Computed values

Compound  Symmetry  Method  Reflectance (450 nm) [%]  Reflectance (550 nm) [%]  Reflectance (633 nm) [%]  Reflectance (650 nm) [%]
NbMnGe (niobium manganese germanide)  P-62m  DFT (r2SCAN)  48  49  53  54
intermetallic Mg<sub>8</sub>Ag<sub>2</sub>Sn  Imm2  DFT (r2SCAN)  77  76  74  74
NaCd<sub>4</sub>As<sub>3</sub> (sodium cadmium arsenide)  R-3m  DFT (r2SCAN)  43  35  40  41
Ni<sub>5</sub>Zn<sub>2</sub>Sb (nickel zinc antimonide)  I4/mmm  DFT (r2SCAN)  43  57  62  63